[a tunnelling model on r²SCAN (VASP, relaxed)] S-doped a-Ti0.50Si0.50/Si contact (sample 17, dopant on Si site 1 in plane 3, with 4 Si neighbors): log10 of the specific contact resistivity in Ω·cm² = -9.49